[r²SCAN+SOC] MoO2Cl2·H2O (Pmn21), electrons: S at carrier concentration 1e+18 cm⁻³ and T = 600 K = -797 μV K⁻¹, S at carrier concentration 1e+19 cm⁻³ and T = 600 K = -598 μV K⁻¹, S at carrier concentration 1e+20 cm⁻³ and T = 600 K = -399 μV K⁻¹, S at carrier concentration 1e+21 cm⁻³ and T = 600 K = -196 μV K⁻¹
[HSE06+SOC] Ba1 Bi1 Na1 (P-62m), CB electrons: S at carrier concentration 1e+18 cm⁻³ and T = 600 K = -270 μV K⁻¹, S at carrier concentration 1e+19 cm⁻³ and T = 600 K = -118 μV K⁻¹, S at carrier concentration 1e+20 cm⁻³ and T = 600 K = -89 μV K⁻¹
[r²SCAN+SOC] Bi2 Mg1 O6 Sn1 (R3), CB electrons: S at carrier concentration 1e+18 cm⁻³ and T = 600 K = -669 μV K⁻¹, S at carrier concentration 1e+19 cm⁻³ and T = 600 K = -471 μV K⁻¹, S at carrier concentration 1e+20 cm⁻³ and T = 600 K = -276 μV K⁻¹, S at carrier concentration 1e+21 cm⁻³ and T = 600 K = -103 μV K⁻¹
[HSE06+SOC] Ca2ZnSi2O7 (P-421m), electrons: S at carrier concentration 1e+18 cm⁻³ and T = 600 K = -486 μV K⁻¹, S at carrier concentration 1e+19 cm⁻³ and T = 600 K = -291 μV K⁻¹, S at carrier concentration 1e+20 cm⁻³ and T = 600 K = -118 μV K⁻¹
[HSE06+SOC] tetragonal CsAuI3 perovskite (I4/mmm), CB electrons: S at carrier concentration 1e+18 cm⁻³ and T = 600 K = -561 μV K⁻¹, S at carrier concentration 1e+19 cm⁻³ and T = 600 K = -371 μV K⁻¹, S at carrier concentration 1e+20 cm⁻³ and T = 600 K = -177 μV K⁻¹, S at carrier concentration 1e+21 cm⁻³ and T = 600 K = -42 μV K⁻¹
[r²SCAN+SOC] Ba3Ga3TaSi2O14 (P321), holes (remark: The holes are so heavy that they may hop rather than move in bands, which the calculation assumes): S at carrier concentration 1e+18 cm⁻³ and T = 600 K = 775 μV K⁻¹, S at carrier concentration 1e+19 cm⁻³ and T = 600 K = 577 μV K⁻¹, S at carrier concentration 1e+20 cm⁻³ and T = 600 K = 379 μV K⁻¹, S at carrier concentration 1e+21 cm⁻³ and T = 600 K = 182 μV K⁻¹
[r²SCAN+SOC] Cu2 Hg1 S1 Se3 Sn1 (Cm), CB electrons (remark: The undoped crystal's own electrons and holes change the coefficient by 10 μV/K or more up to 10¹⁸ per cm³ at 300 K, up to 10¹⁹ at 600 K and up to 10²⁰ at 900 K, and the second set's often at heavier doping and lower temperature too. Those values hang on the gap, and on giving electrons and holes the same relaxation time. r2SCAN can close a real gap. HSE06 gives these bands a gap of 0.40 eV): S at carrier concentration 1e+18 cm⁻³ and T = 600 K = -57 μV K⁻¹, S at carrier concentration 1e+19 cm⁻³ and T = 600 K = -88 μV K⁻¹, S at carrier concentration 1e+20 cm⁻³ and T = 600 K = -99 μV K⁻¹
[HSE06+SOC] Li2O2 (Immm), electrons: S at carrier concentration 1e+18 cm⁻³ and T = 600 K = -685 μV K⁻¹, S at carrier concentration 1e+19 cm⁻³ and T = 600 K = -487 μV K⁻¹, S at carrier concentration 1e+20 cm⁻³ and T = 600 K = -293 μV K⁻¹, S at carrier concentration 1e+21 cm⁻³ and T = 600 K = -123 μV K⁻¹
[r²SCAN+SOC] Ca1 La2 O4 (Pnma), CB electrons: S at carrier concentration 1e+18 cm⁻³ and T = 600 K = -621 μV K⁻¹, S at carrier concentration 1e+19 cm⁻³ and T = 600 K = -424 μV K⁻¹, S at carrier concentration 1e+20 cm⁻³ and T = 600 K = -233 μV K⁻¹, S at carrier concentration 1e+21 cm⁻³ and T = 600 K = -67 μV K⁻¹
[r²SCAN+SOC] strontium dioxide (SrO2) (Pnma), CB electrons: S at carrier concentration 1e+18 cm⁻³ and T = 600 K = -664 μV K⁻¹, S at carrier concentration 1e+19 cm⁻³ and T = 600 K = -466 μV K⁻¹, S at carrier concentration 1e+20 cm⁻³ and T = 600 K = -273 μV K⁻¹, S at carrier concentration 1e+21 cm⁻³ and T = 600 K = -104 μV K⁻¹
[HSE06+SOC] AgZn2AlTe4 (I-42m), holes: S at carrier concentration 1e+18 cm⁻³ and T = 600 K = 560 μV K⁻¹, S at carrier concentration 1e+19 cm⁻³ and T = 600 K = 364 μV K⁻¹, S at carrier concentration 1e+20 cm⁻³ and T = 600 K = 184 μV K⁻¹, S at carrier concentration 1e+21 cm⁻³ and T = 600 K = 65 μV K⁻¹
[r²SCAN+SOC] RuMo2Se4 (P-1), holes (remark: The undoped crystal's own electrons and holes change the coefficient by 10 μV/K or more up to 10¹⁸ per cm³ at 600 K and up to 10¹⁹ at 900 K, and the second set's often at heavier doping and lower temperature too. Those values, of which some even have their sign reversed, hang on the gap, and on giving electrons and holes the same relaxation time. r2SCAN usually makes a gap too narrow. HSE06 gives these bands a gap of 0.85 eV): S at carrier concentration 1e+18 cm⁻³ and T = 600 K = 346 μV K⁻¹, S at carrier concentration 1e+19 cm⁻³ and T = 600 K = 400 μV K⁻¹, S at carrier concentration 1e+20 cm⁻³ and T = 600 K = 221 μV K⁻¹, S at carrier concentration 1e+21 cm⁻³ and T = 600 K = 97 μV K⁻¹
[r²SCAN+SOC] yttrium triiodide (YI3) (R-3), p-type transport: S at carrier concentration 1e+18 cm⁻³ and T = 600 K = 629 μV K⁻¹, S at carrier concentration 1e+19 cm⁻³ and T = 600 K = 432 μV K⁻¹, S at carrier concentration 1e+20 cm⁻³ and T = 600 K = 245 μV K⁻¹, S at carrier concentration 1e+21 cm⁻³ and T = 600 K = 90 μV K⁻¹
[HSE06+SOC] Cu1 Ge1 Se7 Y3 (P63), CB electrons: S at carrier concentration 1e+18 cm⁻³ and T = 600 K = -564 μV K⁻¹, S at carrier concentration 1e+19 cm⁻³ and T = 600 K = -367 μV K⁻¹, S at carrier concentration 1e+20 cm⁻³ and T = 600 K = -185 μV K⁻¹, S at carrier concentration 1e+21 cm⁻³ and T = 600 K = -47 μV K⁻¹
[HSE06+SOC] Cu1 Ge1 In1 Se4 (I-4), p-type transport: S at carrier concentration 1e+18 cm⁻³ and T = 600 K = 633 μV K⁻¹, S at carrier concentration 1e+19 cm⁻³ and T = 600 K = 438 μV K⁻¹, S at carrier concentration 1e+20 cm⁻³ and T = 600 K = 262 μV K⁻¹, S at carrier concentration 1e+21 cm⁻³ and T = 600 K = 126 μV K⁻¹
[HSE06+SOC] chalcopyrite CuGaSe2 (I-42d), electrons: S at carrier concentration 1e+18 cm⁻³ and T = 600 K = -312 μV K⁻¹, S at carrier concentration 1e+19 cm⁻³ and T = 600 K = -138 μV K⁻¹, S at carrier concentration 1e+20 cm⁻³ and T = 600 K = -44 μV K⁻¹